As$_{2}$SSc$_{3}$, film, in (10$\bar{1}$0) orientation,, ~10 Å thick ({211} of the parent cubic lattice), outermost Sc replaced by Bi by HSE06 (remark: doubtful) => electron work function 4.2 eV
CrIr$_{3}$ in Pm$\bar{3}$m, (311) slab, 4.6 Å thin film by r2SCAN (remark: doubtful) => electron work function 5.2 eV
Al$_{3}$CuNi$_{3}$ in R3m, (11$\bar{2}$0) slab, 6.7 Å thin film by PBEsol => electron work function 4.4 eV
HfMgZn in P4/nmm, (100) slab, 9.6 Å thin film by HSE06 => electron work function 3.4 eV
Mn2Ir, (010) film, about 7 Å thick, with Co for the outermost Ir by r2SCAN (remark: doubtful) => electron work function 4.0 eV
TiVC in I41md, (110) surface, 8.5 Å film by PBEsol => electron work function 4.2 eV
B2 IrSc in Pm$\bar{3}$m, (110) slab, 6.8 Å thin film by PBEsol => electron work function 4.3 eV
Ag$_{4}$Al$_{3}$Cu in P2/m, (110) slab, 7.4 Å thin film by r2SCAN => electron work function 4.6 eV
ordered PdGe$_{0.5}$Si$_{0.5}$ in P4mm, (110) slab, 9.6 Å thin film by HISS (remark: doubtful) => electron work function 4.8 eV
Ag$_{4}$BaSb$_{2}$ in P4$_{2}$/mnm, (100) slab, 12.7 Å thin film by HSE06 => electron work function 4.2 eV
PtRh$_{4}$ in I4/m, (100) slab, 9.0 Å thin film by r2SCAN => electron work function 4.8 eV
Pt$_{5}$Ti$_{4}$Zn in P4/mmm, (110) slab, 7.9 Å thin film by HSE06 => electron work function 4.3 eV